First-principles data

According to rev-vdW-DF2//r²SCAN+rVV10, the ligand transfer O* + SOCl2 → O-SOCl* + Cl*, which hands Cl to a top Si atom (originally bonded to 4 O) on amorphous SiO2 with 1.4 free OH per nm² (1.45 nm² cell) (remark: not checked against measurements; one patch of a glass that a learned potential made; the barrier may be largely the molecule's release from another site; the site is in a strained three-membered ring; the surface is metastable, as it has a lower form) has an activation barrier (from the adsorbed state) of 1.51 eV, a transition-state energy (relative to the separated reactants) of 0.86 eV, a reverse barrier of 1.88 eV and an overall barrier (largest rise from any state to a later one) of 1.51 eV.
At the r²SCAN+rVV10 level, the reaction Br* + H* → HBr(g) (recombinative desorption) at two neighbouring rebonded atoms at a step's foot (Si-Br and Ge-H) on otherwise clean Si(001)-2×1 with rebonded SB steps (4.73 nm² cell) (remark: this method missed its lab check on barriers; a structure isn't fully relaxed; no saddle was found; the steps were kept buckled, though a level form with spins is lower in some methods) shows an activation barrier of 2.68 eV.
According to r²SCAN+rVV10, the reaction [C5H9O2]* + Ru(EtCp)2 → EtCp* + [C5H9O2]Ru(EtCp)* (Ru(EtCp)2 = bis(ethylcyclopentadienyl)ruthenium) at a full inhibitor layer of pivalic acid (bound by tBuCOOH → C5H9O2* + ½ H2; 3.9 per nm²), less one molecule per cell, on clean TiN (100) facet (surface cell area 1.78 nm²) (remark: not checked against measurements; a lower path may exist; a structure isn't fully relaxed; from a constrained structure, not a true saddle; its electronic state is in doubt) has an activation barrier (from the adsorbed state) of 7.33 eV.
At the rev-vdW-DF2//r²SCAN+rVV10 level, the reaction As (adatom) + P (top layer) → As (top layer) + P (adatom) (an adatom's exchange into the top layer) on clean GaP(110) (1.25 nm² cell) (remark: not checked against measurements; a lower path may exist) shows an activation barrier of 1.10 eV and a reverse barrier of 0.67 eV.
According to r²SCAN+rVV10, the reaction SiH3Cl(g) → SiH2Cl* + H* (dissociative adsorption) at two top atoms that surface each other across a trough (bare Si and bare Si) on otherwise H-terminated Si(110) (1.25 nm² supercell) (remark: this method missed its lab check on barriers) has an activation barrier (from the adsorbed state) of 0.16 eV, a transition-state energy (relative to the separated reactants) of -0.08 eV, a reverse barrier of 2.34 eV and an overall barrier (largest rise from any state to a later one) of 0.16 eV.
According to HSE06-D3(BJ)//r²SCAN+rVV10, the etch step (*N)2ZrF2 + H2O(g) → (*N)ZrF2(OH) + *NH (H2O breaking the Zr-N back bond; once the site has reacted with 1 HF; Zr in place of the reacting Si atom; the site also has a dative bond to *NH; the site also has a dative bond to *NH2) on (0001) surface of β-Si3N4 terminated by NH2 (6.0 nm⁻²) and NH (6.0 nm⁻²) (cell area 1.50 nm²) (remark: r2SCAN+rVV10 missed its lab check on barriers) has an activation barrier (from the adsorbed state) of 1.38 eV, a transition-state energy (relative to the separated reactants) of 0.77 eV and a reverse barrier of 1.34 eV.
At the r²SCAN+rVV10 level, the reaction OH* + nPrCOOH → C4H7O2* + H2O (nPrCOOH = butanoic acid) on amorphous Al2O3 with 7.2 OH per nm² (1.11 nm² cell) (remark: this method missed its lab check on barriers; one patch of a glass that a learned potential made; the slab has a lower form) shows an activation barrier (from the adsorbed state) of 0.55 eV and a transition-state energy (relative to the separated reactants) of -1.00 eV.
At the optB88-vdW//r²SCAN+rVV10 level, the reaction O-H* + RuCpEt(CO)2 → O-RuEt(CO)2* + CpH (RuCpEt(CO)2 = dicarbonyl(cyclopentadienyl)(ethyl)ruthenium) on hydroxylated m-ZrO2(-111) slab carrying 4.5 bridging OH per nm² (surface cell area 1.33 nm²) (remark: r2SCAN+rVV10 missed its lab check on barriers) shows an activation barrier (from the adsorbed state) of 1.14 eV and a transition-state energy (relative to the separated reactants) of 0.19 eV.
At the rev-vdW-DF2//r²SCAN+rVV10 level, the reaction N-H* + Ru(PhEt)(Et-chd) → N-Ru(Et-chd)(PhEt·H)* (Ru(PhEt)(Et-chd) = (1-ethyl-1,4-cyclohexadiene)(ethylbenzene)ruthenium) on AlN(0001) with θ(NH2) = 0.75 and θ(NH3) = 0.25 per top-layer Al atom (surface cell area 1.00 nm²) (remark: r2SCAN+rVV10 missed its lab check on barriers; a lower path may exist; crowded by its periodic images; the polar slab has an unscreened field) shows an activation barrier (from the adsorbed state) of 3.10 eV and a transition-state energy (relative to the separated reactants) of 2.29 eV.